Crystal & Symmetry & System & Functional & Remark & Formation energy E$_{f}$ [eV] \\
\hline
KScSeTe & R3m, rhombohedral & neutral V$_\text{Te}$, supercell size: 28 atoms, reference: pure elements & rSCAN & doubtful: it includes the strain energy of another functional's geometry & 3.70 \\
Sc$_{2}$CoNiGa$_{10}$ & P4/mmm, tetragonal & neutral Ga$_\text{Sc}$, supercell size: 28 atoms, reference: pure elements & r2SCAN+SOC & - & 3.56 \\